crystal & space group & system & method & remark & energy relative to the Cm ordering with 58% unlike pairs [meV/atom] \\
\hline
HgSe2Zn & Pm & - & PET-OMAD-S (machine-learned potential) & - & 3.413 \\
S5Se3Ta4 & Cm & ordered Cm structure with 50% unlike-atom pairs & HSE06+D3(BJ) & doubtful: it includes the strain energy of another functional's geometry & 1.940 \\
Hg5Se4Te4Zn3 & Cm & ordered P1 structure with 50% unlike-atom pairs & PET-MAD-S 1.6 (machine-learned potential) & - & 4.367 \\
Al2As5BGa2 & Cm & ordered Cm structure with 53% unlike-atom pairs & MACE-MPA-0+D3(BJ) (machine-learned potential) & - & -0.028 \\
Nb4Se3S5 & Cm & Cm order with 50% unlike pairs & LDA & doubtful: it includes the strain energy of another functional's geometry & 1.263 \\